{"compound": "an extra Pd atom in hydrogenated amorphous silicon nitride (SiN:H) with 20% H", "system": "charge +2, mean over cells' lowest sites", "method": "r2SCAN meta-GGA", "remark": "the glass is a bond-switching model; the guest binds to a flaw of the glass in some cells", "net Bader charge of Pd [e]": 0.21, "total magnetisation [μ_B]": 0.0}
{"compound": "bare Pd(111)", "system": "surface Pd atom (bonded to 9 Pd, and to C of the adsorbate; 0.2 Å above the adsorbate-free surface's top heavy atom) beside intact adsorbed Mo(CO)6, coverage 0.95 per nm²", "method": "r²SCAN on r²SCAN+rVV10 geometries", "remark": "at best metastable, as a reacted form is lower", "Bader effective charge of palladium in the ground state [e]": 0.06, "Q_Bader of Pd (final state, incl. core-hole charge) [e]": 0.25}
{"compound": "hexagonal Ti2AlC", "space_group": "P6_3/mmc", "system": "Pd_i migration", "method": "r2SCAN meta-GGA", "QTAIM charge of Pd in the ground-state configuration [e]": -2.95, "μ(Pd) in the lowest-energy state [μ_B]": 0, "relaxation volume in the lowest-energy state [Å3]": 13.1, "nearest palladium-aluminum separation in the lowest-energy state [angstrom]": 2.29, "nearest palladium-titanium separation in the lowest-energy state [angstrom]": 2.87}
{"compound": "cubic HfN", "space_group": "Fm-3m", "system": "palladium dopant on a nitrogen site (PdN)", "method": "r2SCAN meta-GGA", "Pd Bader charge [e]": -1.74, "μ(Pd) [μ_B]": 0, "V_rel [Å3]": 15.5, "shortest Pd-Hf interatomic distance [angstrom]": 2.47}
{"compound": "palladium interstitial in amorphous Ti47N33O20", "system": "initial guess: largest voids, structure relaxed, mean across sites", "method": "r2SCAN meta-GGA", "remark": "a learned potential made the glass", "atoms-in-molecules (AIM) charge on Pd at the saddle of the easiest diffusion jump [e]": -0.09, "Bader volume of Pd at the saddle point of the lowest-barrier hop [Å3]": 18.3, "magnetic moment of Pd at the easiest hop's saddle [μ_B]": 0, "nearest-neighbour distance of Pd at the saddle point of the lowest-barrier hop [angstrom]": 2.10}
{"compound": "Pd on Mo's site in amorphous MoN", "system": "mean over sites", "method": "r2SCAN meta-GGA", "remark": "a learned potential made the glass", "net Bader charge of Pd [e]": 0.17, "volume assigned to palladium by Bader partitioning of the charge density [Å3]": 15.0, "magnetic moment per Pd atom [μ_B]": 0, "dNN of Pd [angstrom]": 2.09}